Computed values

r²SCAN+D3(BJ) gives a sheet of ZrNiBi in Cmcm (2 layers) a mean distance to the nearest neighbour of 2.609 Å, a height between the outermost atoms of 16.67 Å and a mean spacing of the layers of 9.872 Å. DFT-PBEsol gives a slab model of the (010) surface of TaFeSr2O6 (roughly 11 Å in thickness, outermost O sites occupied by Se) a mean distance to the nearest neighbour of 2.091 Å, a height between the outermost atoms of 12.21 Å and a distance from a replaced site to the nearest atom of the rest of the film of 2.243 Å. DFT-HSE06 predicts that a (110) slab of SrGeN2 in I-42d, tetragonal (4.0 Å thin film) has a mean distance to the nearest neighbour of 1.933 Å, a distance between the film's outermost nuclei of 2.409 Å and a shortest distance between two atoms of 1.733 Å. DFT-r2SCAN gives a (10-10) slab of RhPdSe3 in R-3, rhombohedral (5.5 Å thin film) a mean distance to the nearest neighbour of 2.396 Å, a distance between the film's outermost nuclei of 3.905 Å and a shortest distance between two atoms of 2.320 Å. DFT-r2SCAN gives a (110) slab of NiNb8 in I4/mmm, tetragonal (6.8 Å thin film) a mean distance to the nearest neighbour of 2.734 Å, a distance between the film's outermost nuclei of 4.405 Å and a shortest distance between two atoms of 2.687 Å. DFT-HSE06 gives the (010) surface of GaAlSSe2 in Cc (17.2 Å film) a mean distance to the nearest neighbour of 2.279 Å, a distance between the film's outermost nuclei of 15.90 Å and a shortest distance between two atoms of 2.187 Å. DFT-r2SCAN predicts that the (11-20) surface of CdHgZnTe3 in P3m1 (9.0 Å film) has a mean distance to the nearest neighbour of 2.701 Å, a distance between the film's outermost nuclei of 7.612 Å and a shortest distance between two atoms of 2.594 Å. rev-vdW-DF2 gives a 2D form of VInCGe in R3m, rhombohedral (1L) a mean distance to the nearest neighbour of 2.321 Å, a height between the outermost atoms of 4.974 Å and a lattice constant a of 2.969 Å. DFT-r2SCAN predicts that a (010) slab of SnNiCuAg in P21/m, monoclinic (8.6 Å thin film) has a mean distance to the nearest neighbour of 2.593 Å, a distance between the film's outermost nuclei of 7.141 Å and a shortest distance between two atoms of 2.483 Å. DFT-r2SCAN gives the (11-20) surface of Sc3Zn2Ga in P-3m1 (9.3 Å film) a mean distance to the nearest neighbour of 2.839 Å, a distance between the film's outermost nuclei of 7.189 Å and a shortest distance between two atoms of 2.816 Å. DFT-PBEsol predicts that the (11-20) surface of SmPdP in P63/mmc (4.1 Å film) has a mean distance to the nearest neighbour of 2.526 Å, a distance between the film's outermost nuclei of 2.057 Å and a shortest distance between two atoms of 2.326 Å. DFT-PBEsol gives a slab model of the (110) surface of CdPd (roughly 11 Å in thickness, outermost Cd sites occupied by Ag) a mean distance to the nearest neighbour of 2.752 Å, a height between the outermost atoms of 8.471 Å and a distance from a replaced site to the nearest atom of the rest of the film of 2.792 Å. DFT-r2SCAN gives a (010) slab of Pt6Co5W in Cmmm, orthorhombic (5.7 Å thin film) a mean distance to the nearest neighbour of 2.655 Å, a distance between the film's outermost nuclei of 3.780 Å and a shortest distance between two atoms of 2.635 Å. DFT-PBEsol predicts that a (110) slab of Ni4Rh in I4/mmm, tetragonal (7.2 Å thin film) has a mean distance to the nearest neighbour of 2.405 Å, a distance between the film's outermost nuclei of 5.560 Å and a shortest distance between two atoms of 2.372 Å. DFT-r2SCAN predicts that a (100) slab of Rh2CaGeP in I4mm, tetragonal (8.0 Å thin film) has a mean distance to the nearest neighbour of 2.460 Å, a distance between the film's outermost nuclei of 6.523 Å and a shortest distance between two atoms of 2.267 Å. DFT-PBEsol predicts that a (110) slab of AlRhFeHf in F-43m, cubic (8.6 Å thin film) has a mean distance to the nearest neighbour of 2.578 Å, a distance between the film's outermost nuclei of 6.578 Å and a shortest distance between two atoms of 2.535 Å. DFT-r2SCAN gives a (010) slab of Ga3In2N3As2 in Cm, monoclinic (7.2 Å thin film) a mean distance to the nearest neighbour of 2.055 Å, a distance between the film's outermost nuclei of 6.843 Å and a shortest distance between two atoms of 1.848 Å. DFT-r2SCAN predicts that a (100) slab of ZrScSi in P4/nmm, tetragonal (16.0 Å thin film) has a mean distance to the nearest neighbour of 2.789 Å, a distance between the film's outermost nuclei of 14.40 Å and a shortest distance between two atoms of 2.716 Å. DFT-r2SCAN gives a (110) slab of Ga2Co3V in P4/mmm, tetragonal (11.4 Å thin film) a mean distance to the nearest neighbour of 2.421 Å, a distance between the film's outermost nuclei of 10.03 Å and a shortest distance between two atoms of 2.356 Å. DFT-HSE06 predicts that a (100) slab of Na2FrAsS4 in I-42m, tetragonal (7.2 Å thin film) has a mean distance to the nearest neighbour of 2.461 Å, a distance between the film's outermost nuclei of 6.215 Å and a shortest distance between two atoms of 2.139 Å. HSE06+D3 gives a 2D form of silver tetrachloroaurate (AgAuCl4) in C2/c, monoclinic (1L) a mean distance to the nearest neighbour of 2.351 Å, a height between the outermost atoms of 2.947 Å, a lattice constant a of 4.183 Å and a lattice constant b of 13.17 Å. DFT-r2SCAN predicts that a (0001) slab of AlAu in P63/mcm, hexagonal (9.5 Å thin film) has a mean distance to the nearest neighbour of 2.544 Å, a distance between the film's outermost nuclei of 7.143 Å and a shortest distance between two atoms of 2.532 Å. DFT-r2SCAN gives a (100) slab of cesium copper tribromide (CsCuBr3) in I4/mmm, tetragonal (14.6 Å thin film) a mean distance to the nearest neighbour of 2.627 Å, a distance between the film's outermost nuclei of 14.46 Å and a shortest distance between two atoms of 2.292 Å. DFT-PBEsol predicts that a slab model of the (110) surface of tin (Sn) (roughly 8 Å in thickness, outermost Sn sites occupied by Ge) has a mean distance to the nearest neighbour of 2.956 Å, a height between the outermost atoms of 7.016 Å and a distance from a replaced site to the nearest atom of the rest of the film of 2.798 Å. DFT-HSE06 gives a (010) slab of Cd3Mg2STe4 in Cm, monoclinic (4.5 Å thin film) a mean distance to the nearest neighbour of 2.612 Å, a distance between the film's outermost nuclei of 3.175 Å and a shortest distance between two atoms of 2.360 Å. DFT-r2SCAN gives a (001) slab of tetragonal barium tungstate (6.3 Å thin film) a mean distance to the nearest neighbour of 1.944 Å, a distance between the film's outermost nuclei of 4.873 Å and a shortest distance between two atoms of 1.772 Å. DFT-r2SCAN gives the (10-10) surface of V2Mo3Cr4 in P-3m1 (7.3 Å film) a mean distance to the nearest neighbour of 2.406 Å, a distance between the film's outermost nuclei of 5.962 Å and a shortest distance between two atoms of 2.267 Å. DFT-r2SCAN gives the (001) surface of NaReF6 in Fm-3m (8.4 Å film) a mean distance to the nearest neighbour of 1.931 Å, a distance between the film's outermost nuclei of 8.072 Å and a shortest distance between two atoms of 1.844 Å. DFT-PBEsol predicts that a (101) slab of Bi2Fe in I4/mcm, tetragonal (8.7 Å thin film) has a mean distance to the nearest neighbour of 2.622 Å, a distance between the film's outermost nuclei of 7.061 Å and a shortest distance between two atoms of 2.388 Å. DFT-HSE06 predicts that a (11-20) slab of GaCdSbSe in R3m, rhombohedral (10.8 Å thin film) has a mean distance to the nearest neighbour of 2.544 Å, a distance between the film's outermost nuclei of 9.271 Å and a shortest distance between two atoms of 2.393 Å. DFT-r2SCAN gives a (110) slab of AuPd2Ca3 in P4/mmm, tetragonal (9.9 Å thin film) a mean distance to the nearest neighbour of 2.918 Å, a distance between the film's outermost nuclei of 7.727 Å and a shortest distance between two atoms of 2.847 Å. DFT-r2SCAN predicts that the (100) surface of YZn2Ga2 in I4/mmm (12.1 Å film) has a mean distance to the nearest neighbour of 2.622 Å, a distance between the film's outermost nuclei of 10.59 Å and a shortest distance between two atoms of 2.395 Å.